Relaxed structures from a DFT study of O on Sb's site at the Sb core of the 30° Shockley partial in GaSb (F-43m)

They can include metastable forms and reference structures, such as a clean host or a free molecule. Learned potentials proposed many of the starting structures, and made any amorphous part.

The defect in the dipole's cell (Ga288OSb287, charge -1), relaxed in r2SCAN:
576
Lattice="23.1983 -21.2788 1.0439 21.9976 21.2788 -0.9209 0 0 17.3492" pbc="T T T"
Sb 13.517 10.169 -0.391
Ga 31.171 11.237 -0.302
Sb 18.591 6.608 -0.201
Sb 26.159 6.659 -0.161
Ga 21.104 7.495 -0.163
Ga 28.659 7.579 -0.218
Sb 21.083 10.153 -0.173
Sb 28.668 10.249 -0.217
Ga 16.042 11.048 -0.249
Ga 23.592 11.038 -0.163
Sb 16.071 13.714 -0.217
Ga 26.214 3.999 -0.108
Sb 23.595 13.696 -0.121
Ga 18.595 14.593 -0.137
Ga 26.1 14.575 -0.143
Sb 26.161 17.23 -0.067
Ga 16.411 0.372 0.036
Ga 23.829 0.439 0.043
Sb 18.666 17.253 -0.048
Ga 21.194 18.148 -0.014
Sb 13.964 -0.612 0.106
Ga 29.06 -3.094 0.258
Sb 34.227 -3.876 0.432
Ga 34.21 -6.564 0.533
Sb 9.236 -7.355 0.693
Ga 6.672 -3.172 0.822
Ga 36.775 -3.032 0.931
Sb 6.676 -0.495 0.959
Ga 11.259 -5.433 1.135
Ga 4.244 0.462 1.065
Sb 44.601 -0.463 1.191
Ga 42.126 0.446 1.25
Sb 4.585 3.104 1.309
Sb 36.935 -0.384 1.406
Ga 7.155 3.928 1.384
Sb 7.194 6.604 1.48
Ga 37.313 4.082 1.617
Sb 37.346 6.725 1.647
Ga 9.721 7.482 1.687
Ga 12.257 11.089 1.75
Sb 12.338 2.955 1.822
Sb 34.831 3.235 1.823
Ga 32.365 7.608 1.795
Sb 32.339 10.254 1.836
Ga 14.837 3.923 1.939
Sb 14.799 6.595 1.856
Sb 29.894 6.663 1.938
Sb 17.306 10.159 1.933
Sb 10.414 -0.972 2.015
Ga 29.95 4.003 2.002
Sb 22.37 6.615 2.014
Ga 17.316 7.493 1.952
Ga 24.873 7.499 2.006
Sb 24.843 10.148 2
Ga 19.823 11.042 1.993
Ga 27.342 11.031 1.956
Sb 19.84 13.704 2.035
Sb 27.302 13.671 2.02
Sb 32.521 -0.429 2.13
Sb 19.929 3.077 2.058
Sb 27.467 3.099 2.063
Ga 22.433 3.961 2.071
Ga 22.354 14.588 2.059
Sb 22.418 17.247 2.147
Ga 24.934 18.138 2.129
Sb 25.13 -0.452 2.202
Ga 12.702 0.322 2.236
Ga 20.075 0.427 2.225
Ga 27.622 0.442 2.162
Ga 22.771 -17.27 2.347
Sb 15.063 -4.019 2.347
Ga 17.596 -3.114 2.307
Sb 17.58 -0.46 2.27
Sb 20.266 -18.166 2.378
Sb 22.835 -14.614 2.422
Ga 25.347 -13.731 2.436
Sb 20.315 -7.521 2.433
Ga 22.817 -6.644 2.423
Sb 22.754 -3.988 2.351
Ga 25.26 -3.106 2.363
Ga 17.845 -13.694 2.483
Sb 25.37 -11.072 2.463
Sb 17.845 -11.047 2.499
Ga 20.344 -10.173 2.458
Ga 27.887 -10.196 2.513
Sb 27.878 -7.534 2.484
Ga 15.261 -6.656 2.503
Sb 30.351 -3.979 2.47
Ga 32.862 -3.049 2.527
Ga 12.788 -10.033 2.561
Sb 12.71 -7.323 2.559
Ga 30.393 -6.641 2.569
Ga 10.307 -3.634 2.621
Sb 32.944 -11.112 2.68
Sb 35.478 -7.506 2.738
Ga 34.81 0.72 2.657
Ga 7.778 -6.727 2.826
Ga 38.011 -6.655 2.984
Sb 7.755 -4.094 3.015
Ga 8.195 0.317 3.007
Sb 38.068 -3.991 3.073
Ga 40.619 -3.125 3.174
Sb 3.061 -0.471 3.232
Ga 0.588 0.448 3.293
Sb 40.889 -0.469 3.404
Ga 38.423 0.405 3.503
Sb 8.461 2.974 3.532
Sb 38.537 3.099 3.724
Ga 36.09 7.648 3.807
Ga 11.004 3.847 3.913
Sb 10.999 6.545 3.883
Sb 13.518 10.167 3.946
Ga 33.628 4.196 3.981
Sb 33.588 6.806 3.975
Ga 13.514 7.483 3.997
Ga 31.09 11.091 4.037
Sb 18.594 6.62 4.138
Ga 28.636 7.527 4.117
Sb 28.601 10.175 4.119
Ga 16.039 11.054 4.089
Sb 16.061 13.724 4.125
Sb 16.142 3.074 4.155
Sb 31.211 3.108 4.154
Ga 18.656 3.963 4.208
Ga 26.2 3.971 4.227
Sb 26.142 6.625 4.172
Ga 21.107 7.502 4.175
Sb 21.087 10.159 4.163
Ga 23.596 11.043 4.173
Sb 23.594 13.7 4.222
Ga 18.586 14.595 4.208
Ga 26.095 14.587 4.205
Ga 31.277 0.423 4.307
Sb 23.707 3.082 4.25
Sb 26.127 17.246 4.3
Sb 18.646 17.255 4.304
Ga 21.17 18.148 4.331
Sb 21.377 -0.456 4.379
Sb 28.807 -0.45 4.385
Ga 16.275 0.429 4.419
Ga 23.867 0.43 4.362
Sb 24.006 -18.166 4.509
Ga 26.53 -17.271 4.524
Sb 18.927 -3.99 4.482
Ga 21.441 -3.111 4.483
Sb 13.782 -0.503 4.536
Ga 19.023 -17.267 4.564
Sb 19.082 -14.609 4.631
Sb 26.6 -14.614 4.608
Ga 21.583 -13.724 4.598
Sb 21.597 -11.067 4.622
Ga 24.104 -10.186 4.625
Sb 16.554 -7.522 4.649
Sb 24.085 -7.529 4.6
Ga 26.596 -6.654 4.634
Ga 19.046 -6.64 4.594
Sb 26.538 -3.997 4.552
Ga 13.942 -3.155 4.609
Ga 29.045 -3.097 4.6
Ga 29.129 -13.747 4.673
Sb 29.162 -11.077 4.694
Sb 14.07 -10.976 4.713
Ga 16.588 -10.166 4.673
Ga 31.685 -10.187 4.819
Sb 31.699 -7.507 4.763
Sb 34.249 -3.878 4.767
Ga 11.58 -6.652 4.884
Ga 34.22 -6.566 4.866
Sb 9.074 -7.547 4.984
Sb 11.469 -3.99 4.957
Ga 6.623 -3.14 5.207
Ga 36.822 -3.074 5.248
Sb 6.918 -0.487 5.241
Ga 34.899 0.716 5.171
Ga 4.421 0.446 5.349
Sb 44.517 -0.461 5.562
Ga 42.039 0.448 5.637
Sb 4.599 3.102 5.634
Sb 37.182 -0.452 5.689
Ga 7.154 3.941 5.683
Sb 7.2 6.615 5.793
Ga 37.336 4.097 5.897
Sb 37.347 6.741 5.954
Ga 9.729 7.481 6.012
Sb 34.872 3.216 6.071
Ga 12.258 11.093 6.086
Sb 12.321 3.011 6.185
Sb 14.798 6.611 6.201
Ga 32.351 7.589 6.185
Sb 32.338 10.221 6.191
Ga 14.844 3.942 6.289
Ga 29.936 3.989 6.304
Sb 22.376 6.621 6.349
Sb 29.88 6.643 6.28
Ga 17.319 7.501 6.291
Ga 24.878 7.501 6.341
Sb 17.309 10.164 6.268
Sb 24.842 10.153 6.339
Ga 19.827 11.042 6.33
Ga 27.341 11.031 6.301
Sb 32.747 -0.37 6.409
Sb 19.943 3.086 6.395
Sb 27.454 3.088 6.404
Ga 22.444 3.967 6.41
Sb 19.842 13.702 6.372
Sb 27.327 13.679 6.354
Ga 22.353 14.589 6.4
Sb 17.636 -0.465 6.544
Ga 20.114 0.436 6.527
Ga 27.568 0.433 6.544
Sb 22.402 17.247 6.489
Ga 24.903 18.154 6.482
Sb 25.088 -0.461 6.566
Sb 20.249 -18.164 6.719
Ga 22.759 -17.267 6.687
Sb 15.256 -4.025 6.748
Sb 22.732 -3.991 6.67
Ga 17.734 -3.12 6.684
Ga 25.241 -3.114 6.69
Sb 22.828 -14.61 6.761
Ga 17.851 -13.697 6.811
Ga 25.34 -13.722 6.773
Sb 17.844 -11.05 6.831
Sb 25.371 -11.064 6.798
Ga 20.342 -10.172 6.79
Ga 27.89 -10.187 6.848
Sb 20.313 -7.519 6.766
Sb 27.887 -7.523 6.817
Ga 15.313 -6.676 6.84
Ga 22.815 -6.645 6.759
Sb 30.373 -3.957 6.8
Ga 32.889 -3.009 6.847
Ga 12.563 0.405 6.756
Ga 30.405 -6.625 6.9
Sb 32.946 -11.112 7.013
Ga 12.851 -10.221 6.951
Sb 12.836 -7.592 6.99
Sb 35.474 -7.503 7.079
Ga 7.826 -6.737 7.189
Ga 10.282 -3.259 7.213
Ga 38.004 -6.648 7.335
Sb 7.803 -4.098 7.333
Sb 38.053 -3.982 7.443
Ga 40.601 -3.11 7.532
Sb 3.112 -0.456 7.5
Ga 7.937 0.471 7.525
Ga 0.637 0.453 7.574
Sb 10.288 -0.667 7.782
Sb 40.767 -0.443 7.802
Ga 38.279 0.505 7.939
Sb 8.395 3.083 7.896
Sb 38.501 3.171 8.072
Sb 10.988 6.574 8.23
Ga 36.113 7.566 8.172
Ga 10.98 3.886 8.27
Ga 33.639 4.021 8.297
Sb 33.625 6.675 8.306
Ga 13.511 7.498 8.339
Sb 13.519 10.178 8.284
Ga 16.046 11.053 8.427
Ga 31.084 11.067 8.377
Sb 16.17 3.081 8.49
Sb 31.174 3.124 8.484
Ga 18.671 3.98 8.543
Sb 18.607 6.635 8.475
Sb 26.131 6.624 8.514
Ga 21.118 7.51 8.513
Ga 28.626 7.509 8.459
Sb 21.089 10.166 8.504
Sb 28.598 10.159 8.459
Ga 23.597 11.045 8.514
Sb 16.072 13.719 8.46
Ga 18.596 14.597 8.543
Ga 26.104 14.583 8.54
Ga 31.402 0.481 8.553
Sb 23.708 3.082 8.592
Ga 26.201 3.971 8.568
Sb 23.6 13.701 8.56
Sb 26.123 17.239 8.63
Sb 18.671 17.257 8.639
Sb 21.336 -0.456 8.734
Sb 28.908 -0.446 8.683
Ga 16.459 0.441 8.72
Ga 23.824 0.428 8.718
Ga 21.2 18.151 8.686
Sb 24.012 -18.163 8.838
Ga 21.491 -3.109 8.841
Sb 14.018 -0.493 8.813
Ga 19.018 -17.264 8.909
Ga 26.534 -17.268 8.852
Sb 26.603 -14.611 8.937
Ga 21.578 -13.722 8.937
Sb 24.091 -7.526 8.934
Ga 19.063 -6.65 8.943
Sb 19.003 -3.996 8.861
Sb 26.538 -3.991 8.881
Ga 14.035 -3.158 8.936
Ga 29.052 -3.098 8.926
Sb 19.075 -14.608 8.97
Ga 29.134 -13.752 9
Sb 21.598 -11.064 8.956
Sb 29.161 -11.08 9.027
Ga 16.596 -10.191 9.018
Ga 24.106 -10.184 8.962
Sb 16.573 -7.541 9.001
Ga 26.603 -6.649 8.967
Sb 14.1 -11.073 9.113
Sb 31.692 -7.506 9.101
Sb 34.228 -3.873 9.106
Ga 31.684 -10.188 9.153
Ga 11.613 -6.831 9.203
Ga 34.21 -6.562 9.206
Sb 11.631 -4.218 9.226
Sb 9.081 -7.583 9.338
Ga 6.609 -3.136 9.513
Ga 36.776 -3.026 9.605
Sb 6.655 -0.457 9.64
Ga 4.22 0.475 9.742
Sb 44.603 -0.458 9.871
Ga 42.126 0.448 9.928
Sb 4.568 3.118 9.984
Sb 36.937 -0.377 10.08
Ga 7.122 3.985 10.054
Sb 7.182 6.645 10.152
Ga 37.315 4.075 10.298
Sb 37.348 6.713 10.338
Ga 9.72 7.495 10.361
Ga 12.257 11.096 10.425
Sb 12.365 3.037 10.5
Sb 34.829 3.237 10.504
Sb 14.815 6.633 10.533
Ga 32.364 7.577 10.479
Sb 32.349 10.212 10.516
Ga 14.869 3.972 10.617
Sb 29.89 6.641 10.617
Ga 17.333 7.517 10.629
Sb 17.317 10.177 10.61
Ga 27.351 11.04 10.64
Sb 10.376 -0.678 10.705
Sb 19.943 3.089 10.735
Sb 27.463 3.09 10.74
Ga 22.444 3.97 10.749
Ga 29.947 3.987 10.681
Sb 22.378 6.625 10.691
Ga 24.88 7.506 10.685
Sb 24.851 10.159 10.678
Ga 19.835 11.055 10.671
Sb 19.85 13.714 10.714
Sb 27.35 13.69 10.686
Ga 22.365 14.596 10.742
Sb 32.52 -0.428 10.807
Ga 27.619 0.436 10.838
Sb 22.445 17.253 10.847
Sb 17.61 -0.458 10.947
Sb 25.128 -0.457 10.877
Ga 12.747 0.43 10.934
Ga 20.094 0.439 10.905
Ga 24.971 18.142 10.855
Ga 22.768 -17.266 11.023
Sb 22.762 -3.992 11.025
Ga 17.765 -3.112 11.033
Ga 25.265 -3.111 11.036
Sb 20.262 -18.163 11.053
Sb 22.832 -14.61 11.097
Ga 25.345 -13.729 11.111
Sb 25.367 -11.07 11.137
Ga 20.352 -10.18 11.131
Sb 20.331 -7.527 11.11
Ga 22.829 -6.646 11.098
Sb 15.297 -4.027 11.09
Sb 30.345 -3.98 11.142
Ga 17.849 -13.71 11.158
Sb 17.857 -11.065 11.174
Ga 27.885 -10.198 11.186
Sb 27.875 -7.535 11.157
Ga 15.323 -6.684 11.182
Ga 30.39 -6.642 11.242
Ga 32.857 -3.049 11.2
Ga 12.866 -10.227 11.32
Ga 10.348 -3.266 11.334
Ga 34.809 0.721 11.336
Sb 32.943 -11.102 11.355
Sb 12.849 -7.596 11.373
Sb 35.476 -7.501 11.413
Ga 7.854 -6.726 11.542
Sb 7.862 -4.082 11.614
Ga 38.009 -6.651 11.659
Sb 38.065 -3.987 11.749
Ga 8.125 0.446 11.691
Ga 40.616 -3.123 11.854
Sb 3.063 -0.463 11.92
Ga 0.587 0.45 11.976
Sb 40.89 -0.467 12.082
Ga 38.423 0.405 12.182
Sb 8.434 3.063 12.207
Sb 38.537 3.098 12.408
Ga 36.106 7.606 12.529
Ga 11 3.876 12.59
Sb 10.998 6.568 12.562
Sb 13.519 10.176 12.623
Ga 33.626 4.195 12.667
Sb 33.589 6.804 12.667
Ga 13.517 7.495 12.675
Ga 31.107 11.078 12.717
Sb 16.153 3.081 12.826
Sb 31.21 3.106 12.836
Sb 18.603 6.628 12.814
Sb 26.146 6.63 12.85
Ga 28.641 7.53 12.792
Sb 21.098 10.169 12.841
Sb 28.613 10.178 12.796
Ga 16.041 11.06 12.766
Sb 16.061 13.728 12.8
Sb 23.713 3.086 12.929
Ga 18.666 3.97 12.883
Ga 26.204 3.975 12.904
Ga 21.115 7.511 12.852
Ga 23.61 11.054 12.853
Sb 23.625 13.713 12.895
Ga 18.587 14.597 12.883
Ga 26.137 14.598 12.878
Ga 23.875 0.434 13.039
Ga 31.275 0.422 12.986
Sb 18.648 17.256 12.981
Sb 26.264 17.254 12.991
Ga 21.172 18.147 13.012
Sb 21.39 -0.455 13.059
Sb 28.806 -0.451 13.063
Ga 16.289 0.433 13.086
Sb 24.003 -18.164 13.186
Ga 19.023 -17.266 13.244
Ga 26.527 -17.268 13.207
Sb 19.01 -4.001 13.211
Sb 26.537 -3.999 13.232
Ga 14.045 -3.151 13.245
Ga 21.499 -3.109 13.186
Sb 13.796 -0.498 13.206
Sb 19.081 -14.609 13.314
Sb 26.597 -14.611 13.287
Ga 21.583 -13.724 13.276
Sb 21.597 -11.067 13.303
Ga 16.605 -10.187 13.348
Ga 24.104 -10.186 13.304
Sb 16.589 -7.548 13.336
Sb 24.086 -7.529 13.281
Ga 19.071 -6.653 13.28
Ga 26.597 -6.657 13.312
Ga 29.043 -3.099 13.276
Ga 29.125 -13.739 13.36
Sb 29.158 -11.072 13.375
Sb 31.696 -7.505 13.439
Sb 34.243 -3.878 13.441
Sb 14.108 -11.039 13.486
Ga 31.683 -10.185 13.497
Ga 34.217 -6.565 13.542
Sb 11.597 -4.061 13.511
Ga 11.654 -6.736 13.599
Sb 9.12 -7.559 13.686
Ga 34.898 0.713 13.85
Ga 6.824 -3.166 13.899
Ga 36.815 -3.075 13.923
Sb 6.939 -0.493 13.91
Ga 4.434 0.437 14.037
Sb 44.517 -0.462 14.243
Ga 42.039 0.45 14.316
Sb 4.606 3.098 14.311
Sb 37.18 -0.454 14.366
Ga 7.155 3.95 14.387
Sb 7.199 6.62 14.484
Ga 37.341 4.085 14.592
Sb 37.356 6.724 14.668
Ga 9.728 7.486 14.696
Sb 34.874 3.213 14.752
Ga 12.256 11.093 14.763
Sb 12.316 3.01 14.85
Sb 14.798 6.604 14.875
Ga 32.359 7.633 14.869
Sb 17.309 10.162 14.943
Sb 32.381 10.274 14.877
Ga 14.84 3.934 14.957
Ga 29.942 4.009 14.983
Sb 22.382 6.626 15.026
Sb 29.892 6.669 14.958
Ga 17.317 7.498 14.966
Ga 24.885 7.511 15.019
Sb 24.859 10.163 15.017
Ga 19.828 11.042 15.004
Ga 27.361 11.047 14.98
Sb 19.848 13.702 15.042
Sb 27.359 13.693 15.03
Sb 32.746 -0.371 15.086
Sb 19.944 3.086 15.071
Sb 27.461 3.099 15.08
Ga 22.446 3.972 15.087
Ga 22.361 14.589 15.066
Ga 24.948 18.141 15.138
Sb 17.64 -0.47 15.214
Sb 25.095 -0.456 15.244
Ga 20.117 0.437 15.201
Ga 27.573 0.443 15.221
Sb 22.432 17.247 15.151
Sb 20.25 -18.163 15.399
Ga 22.761 -17.267 15.368
Sb 22.829 -14.611 15.44
Ga 22.82 -6.645 15.444
Sb 15.281 -4.08 15.383
Sb 22.752 -3.99 15.376
Ga 17.74 -3.119 15.371
Ga 25.256 -3.11 15.381
Ga 12.565 0.407 15.43
Ga 17.852 -13.691 15.496
Ga 25.341 -13.723 15.455
Sb 25.37 -11.064 15.478
Sb 17.845 -11.045 15.525
Ga 20.344 -10.174 15.475
Ga 27.889 -10.188 15.532
Sb 20.32 -7.522 15.46
Sb 27.887 -7.524 15.498
Ga 15.223 -6.742 15.463
Sb 30.372 -3.957 15.477
Ga 32.887 -3.01 15.524
Ga 12.858 -10.027 15.625
Ga 30.405 -6.625 15.578
Sb 32.945 -11.109 15.692
Sb 35.472 -7.503 15.755
Sb 12.725 -7.406 15.892
Ga 7.863 -6.731 15.899
Ga 10.687 -3.401 15.936
Ga 38.002 -6.649 16.01
Sb 8.059 -4.106 16.059
Sb 38.047 -3.984 16.116
Ga 40.593 -3.113 16.201
Sb 3.121 -0.465 16.178
Ga 7.992 0.385 16.197
Ga 0.645 0.449 16.251
Sb 10.358 -0.787 16.459
Sb 40.766 -0.448 16.476
Ga 38.28 0.496 16.618
Sb 8.422 3.02 16.563
Sb 38.508 3.157 16.757
Ga 10.984 3.867 16.948
Sb 10.988 6.559 16.907
Ga 36.1 7.621 16.854
Ga 33.64 4.034 16.972
Sb 33.626 6.693 16.981
Ga 13.508 7.487 17.014
O 12 -4.132 17.147
Ga 31.404 0.488 17.228
Sb 16.134 3.027 17.16
Sb 31.177 3.134 17.159
Ga 18.64 3.946 17.216
Sb 23.718 3.096 17.267
Ga 13.745 -3.335 17.409
Sb 21.337 -0.449 17.409
Sb 28.912 -0.442 17.359
Sb 24.019 -18.166 17.514
Ga 26.544 -17.277 17.531
Ga 21.471 -3.102 17.53
Ga 19.019 -17.262 17.588
Sb 26.606 -14.618 17.615
Ga 21.58 -13.722 17.616
Sb 21.6 -11.065 17.639
Ga 24.106 -10.183 17.642
Sb 24.093 -7.526 17.617
Ga 19.031 -6.65 17.619
Ga 26.604 -6.647 17.648
Sb 18.973 -3.993 17.555
Sb 26.548 -3.988 17.567
Sb 19.077 -14.605 17.651
Ga 29.137 -13.759 17.692
Sb 29.163 -11.086 17.71
Ga 16.577 -10.155 17.701
Sb 16.532 -7.508 17.661
Sb 14.07 -11.003 17.772
Ga 31.683 -10.189 17.832
Sb 31.692 -7.508 17.778
